Simulation summary

Cu2Ge3O8 in C2/m was studied in HISS (remark: not the ground state), where its net magnetization equals 0.2 μB per atom. Within r2SCAN meta-GGA, FeNi2(10-10) surface in #189 (11.7 Å thick film) is found to have a net magnetization of 1.4 μB per atom. CaFeNiSi2(100) surface in #119 (7.7 Å thick film) was studied in DFT (PBEsol), where its net magnetization equals 0.1 μB per atom. Measurements on MnPt3 (Cu3Au type, Pm-3m) find a saturation moment per atom of 1.03 μB (77 K). Within DFT (PBEsol), MnPt3 in P63/mmc is found to have a net magnetization of 1.0 μB per atom. Within HSE06 hybrid DFT, a (001) film of La5P4As (about 11 Å thick ({110} on the underlying cubic axes), with Ce for the outermost La) is found to have a net magnetization of 0.2 μB per atom. A (101) thin film of HfTiSi (approximately 10 Å thick, indexed in the ordered unit cell, with V on the outermost Ti sites) was studied in DFT (PBEsol), where its net magnetization equals 0.2 μB per atom. Mn3RuIn4Sn4 in P4 was studied in BEEF-vdW, where its net magnetization equals 0.7 μB per atom. Within PBEsol+SOC, PuBi(110) surface in #225 (11.1 Å thick film) (remark: not the ground state) is found to have a net magnetization of 2.4 μB per atom. Within DFT (PBEsol), TbIr2Ge2(100) surface in #129 (8.3 Å thick film) is found to have a net magnetization of 1.2 μB per atom. Within r2SCAN meta-GGA, Hf3Cr2N5 in #139 is found to have a net magnetization of 0.6 μB per atom. The (110) surface of Sc5MnCu4 in P4/mmm (6.7 Å film) was studied in HSE06 hybrid DFT (remark: doubtful), where its net magnetization equals 0.3 μB per atom. ThCr2Si2-type ErFe2Ge2 was studied in DFT (PBEsol), where its net magnetization equals 0.8 μB per atom. Pt6Ni2Al(100) surface in #12 (8.1 Å thick film) was studied in r2SCAN meta-GGA, where its net magnetization equals 0.4 μB per atom. Within HSE06 hybrid DFT, Zr3TiFe2As3 in #38 is found to have a net magnetization of 0.6 μB per atom. The (101) surface of V2MnRu3 in P4/mmm (11.3 Å film) was studied in r2SCAN meta-GGA (remark: not the ground state), where its net magnetization equals 0.9 μB per atom. MnPdTe4 in #12 was studied in HLE17, where its net magnetization equals 0.5 μB per atom. Within HISS, rock salt UN is found to have a net magnetization of 1.4 μB per atom. Within r2SCAN meta-GGA, TiMnFeCo(110) surface in #216 (6.1 Å thick film) (remark: doubtful) is found to have a net magnetization of 1.5 μB per atom. NaCoNi2O6(010) surface in #12 (12.5 Å thick film) was studied in r²SCAN+rVV10, where its net magnetization equals 0.1 μB per atom. Within HSE06 hybrid DFT, La2RuCo3(10-10) surface in #194 (8.9 Å thick film) is found to have a net magnetization of 0.9 μB per atom. The (001) surface of ScFe4As2 in P42/mnm (9.3 Å film) was studied in DFT (PBEsol), where its net magnetization equals 1.0 μB per atom. Within PBEsol+SOC, the (110) surface of HfMnIrRh in F-43m (4.4 Å film) is found to have a net magnetization of 1.0 μB per atom. Within r2SCAN meta-GGA, the (100) surface of NpAsS in P4/nmm (3.8 Å film) is found to have a net magnetization of 1.3 μB per atom. Within r2SCAN meta-GGA, the (110) surface of Cr4Rh4Ni5 in I4/m (6.5 Å film) is found to have a net magnetization of 0.9 μB per atom. RbNiBr3 in P63/mmc was studied in PBEsol+SOC (remark: not the ground state), where its net magnetization equals 0.4 μB per atom. Within vdW-DF-C09, the (110) surface of RbKMnF6 in F-43m (11.8 Å film) is found to have a net magnetization of 0.3 μB per atom. Within r2SCAN meta-GGA, Cs4CrTe4(110) surface in #121 (15.9 Å thick film) is found to have a net magnetization of 0.2 μB per atom. The (001) surface of NiTi2O5 in Cmcm (9.8 Å film) was studied in LDA+U, where its net magnetization equals 0.2 μB per atom. A 2D slab of VSn2Se6 in #12 (N = 2 layers) was studied in rev-vdW-DF2, where its net magnetization equals 0.1 μB per atom. Within DFT (PBEsol), MgCrAlO4 spinel in #74 is found to have a net magnetization of 0.4 μB per atom. DyAsO4 in I41/amd was studied in TASK, where its net magnetization equals 0.8 μB per atom. Within HSE06 hybrid DFT, FeCo2Ni5 in #65 is found to have a net magnetization of 1.4 μB per atom.